Simulation summary

At the r2SCAN with HSE06 band edges level, the interface between Pt2Ga3 and GaN (10-10) (remark: this method failed its lab check) shows an n-type Schottky barrier of 1.17 eV and a p-type Schottky barrier of 1.99 eV.